Al5C3N in P63/mmc, No. 194 by r2SCAN meta-GGA -> Ps 0.0 μC/cm²
Li3CrF6 in Pna21 by r2SCAN+U -> Ps 0.0 μC/cm², upper-bound estimate of the polarization reversal barrier Eb 13.1 meV/atom, upper bound on the polar well depth 13.1 meV/atom, total-energy difference E(nonpolar reference) − E(polar) 13.1 meV/atom
Y2NiTiO6 in R3 by r2SCAN+U -> Ps 63.2 μC/cm², upper-bound estimate of the polarization reversal barrier Eb 20.9 meV/atom, upper bound on the polar well depth 20.9 meV/atom, intrinsic coercive field Ec (upper bound) 8.0 MV/cm, total-energy difference E(nonpolar reference) − E(polar) 20.9 meV/atom
stillwellite-type PrGeBO5 in P31, No. 144 by r2SCAN meta-GGA (remark: 4f levels left out) -> Ps 4.7 μC/cm², upper-bound estimate of the polarization reversal barrier Eb 9.2 meV/atom, upper bound on the polar well depth 9.2 meV/atom, intrinsic coercive field Ec (upper bound) 42.8 MV/cm, total-energy difference E(nonpolar reference) − E(polar) 9.2 meV/atom
Sr2BiAlS5 in Cmc21 by r2SCAN meta-GGA -> Ps 26.9 μC/cm², upper-bound estimate of the polarization reversal barrier Eb 191 meV/atom, upper bound on the polar well depth 156 meV/atom, intrinsic coercive field Ec (upper bound) 116 MV/cm, total-energy difference E(nonpolar reference) − E(polar) 156 meV/atom
orthorhombic La2Ti2O7 in Cmc21, No. 36 by r2SCAN meta-GGA -> Ps 39.9 μC/cm², upper-bound estimate of the polarization reversal barrier Eb 16.4 meV/atom, upper bound on the polar well depth 16.4 meV/atom, intrinsic coercive field Ec (upper bound) 8.0 MV/cm, total-energy difference E(nonpolar reference) − E(polar) 16.4 meV/atom [experiment: La2Ti2O7 (P21): spontaneous polarisation = 5 μC/cm²]
Ba2AlSbSe5 in Cmc21, No. 36 by r2SCAN+rVV10 -> Ps 23.3 μC/cm², upper-bound estimate of the polarization reversal barrier Eb 165 meV/atom, upper bound on the polar well depth 138 meV/atom, intrinsic coercive field Ec (upper bound) 102 MV/cm, total-energy difference E(nonpolar reference) − E(polar) 138 meV/atom
Sr2C3 in Fdd2, No. 43 by r2SCAN meta-GGA -> Ps 4.1 μC/cm², upper-bound estimate of the polarization reversal barrier Eb 6.2 meV/atom, upper bound on the polar well depth 6.2 meV/atom, intrinsic coercive field Ec (upper bound) 18.1 MV/cm, total-energy difference E(nonpolar reference) − E(polar) 6.2 meV/atom